Q: What does HSE12s give for 3R-NbSe$_2$ (-1% biaxial strain in the (0001) plane)?
A: The density of states within about 0.2 eV of the Fermi energy is 0.743 states/eV per atom and the Fermi velocity averaged over the Fermi surface is 2.868 10⁵ m/s.

Task: estimate the optB88-vdW result for cubic Ir-Pd-Cu-Ga compound IrPdCuGa (space group No. 216) (at 2.5 GPa).
Answer: calculated bandgap 0.00 eV

Task: estimate the r²SCAN result for tetragonal Sr-Cu-Sn compound SrCuSn$_3$ (space group No. 107).
Answer: calculated bandgap 0.00 eV

Q: What does PBEsol give for KTaAs2 (space group I-42d)?
A: The enthalpy of formation is -0.09 eV/atom.

Task: estimate the PBEsol+DMFT result for orthorhombic Ru-Ni-Al compound RuNiAl$_2$ (space group No. 65).
Answer: largest lasting magnetic moment of any d shell in the paramagnetic regime 0.048 μB, maximum short-time (τ = 0) d-shell moment 1.347 μB and quasiparticle mass enhancement factor m*/m$_b$ 1.143

Task: estimate the HSE06 result for hexagonal Ca$_4$ClIN$_2$ (space group No. 187) (at 2 GPa).
Answer: volume strain ε$_V$ -3.188 %

Task: estimate the AM05 result for cubic rubidium sodium arsenide (RbNa$_2$As) (space group No. 225).
Answer: B$_0$ 20 GPa

Task: estimate the r²SCAN result for orthorhombic magnesium cadmium arsenide (MgCdAs$_4$) (space group No. 22).
Answer: B$_0$ 44 GPa

Task: estimate the vdW-DF-cx result for tetragonal Lu-Sc-In compound LuScIn (space group No. 129).
Answer: density of states within about 0.2 eV of the Fermi energy 1.203 states/eV per atom

Task: estimate the LDA result for TaNbCN (space group Pmma) (remark: doubtful: it includes the strain energy of another functional's geometry).
Answer: enthalpy of formation -1.18 eV/atom

Q: What does SevenNet-0 (machine-learned potential) give for monoclinic BrClH$_4$O$_2$V (space group No. 8) (remark: not the ground state; doubtful: it relaxed to a cell whose proportions differ from the given one's by over 8%)?
A: The G$_{Hill}$ is 6.21 GPa, the polycrystalline Young's modulus (Hill) is 16.48 GPa, the ω$_{max}$(Γ) of the simulation cell is 3475 cm^-1, the ΔE$_{mix}$ vs. C2/m VH$_4$O$_2$Cl$_2$ and C2/m VH$_4$O$_2$Br$_2$ is 3.999 meV per atom, the Poisson's ratio (Voigt–Reuss–Hill average) is 0.328 and the longitudinal wave velocity of the polycrystalline aggregate is 3.056 km/s.

Task: estimate the PET-OMat-S (machine-learned potential) result for rhombohedral CGe$_3$PbSi$_3$ (space group No. 160).
Answer: enthalpy of formation 0.30 eV/atom

Task: estimate the rSCAN result for hexagonal Rh-In compound RhIn (space group No. 194) (on the lattice of PdIn).
Answer: density of states within about 0.2 eV of the Fermi energy 0.943 states/eV per atom

Q: What does TM give for Ti3TaNb2W3Al3 (space group Cmm2) (remark: doubtful: it includes the strain energy of another functional's geometry)?
A: The ΔE$_{mix}$ vs. P4mm TiNbWAl and P4mm TiTaWAl is 0.257 meV per atom.

Task: estimate the BEEF-vdW result for orthorhombic hafnium tungsten titanium silicide (Hf$_2$WTiSi$_4$) (space group No. 25).
Answer: mean atomic volume 16.4 A^3/atom

Task: estimate the PBEsol result for KBa2TaO5 (space group Immm).
Answer: mean atomic volume 17.2 A^3/atom

Q: What does AM05 give for tetragonal Zn-Co-Al compound ZnCo$_3$Al$_2$ (space group No. 123)?
A: The density of states within about 0.2 eV of the Fermi energy is 0.379 states/eV per atom.

Task: estimate the HSE06 result for hexagonal gadolinium copper oxide (GdCuO$_2$) (space group No. 194).
Answer: hole effective mass m$_h$* harmonically averaged over directions 3.033 m₀, G$_{Hill}$ 35.20 GPa, polycrystalline Young's modulus (Hill) 96.19 GPa, second-order elastic constant C$_{11}$ 183.7 GPa, second-order elastic constant C$_{12}$ 66.73 GPa and second-order elastic constant C$_{13}$ 84.73 GPa

Q: What does r²SCAN give for monoclinic Ir-Rh-Cu compound Ir$_2$Rh$_2$Cu (space group No. 8)?
A: The lowest optical phonon frequency at Γ (imaginary shown as negative) is 142.9 cm^-1.

Task: estimate the PBEsol result for trigonal GeSiSn (space group No. 164).
Answer: mean atomic volume 25.4 A^3/atom

Task: estimate the r²SCAN result for hexagonal strontium palladium antimonide (SrPdSb) (space group No. 194).
Answer: unit-cell parameter a 4.526 Å, unit-cell parameter c 9.290 Å, density 6.364 g/cc and average nearest-neighbour interatomic distance 2.907 Å

Q: What does PBEsol give for Gd2S3-type O$_3$Y$_2$ (space group No. 62)?
A: The total (electronic + ionic) dielectric constant is 24.6.
As measured, O3Y2 (Ia-3) has a static permittivity of 15 (approximate value).

Q: What does PBEsol give for trigonal Hf-Fe-Pd compound HfFe$_2$Pd$_9$ (space group No. 164) (remark: not the ground state)?
A: The mean atomic volume is 14.6 A^3/atom.

Q: What does GLLB-SC give for SnSiO4 (space group Cmmm) (+1.5% shear strain between [001] and [010])?
A: The calculated bandgap is 4.58 eV.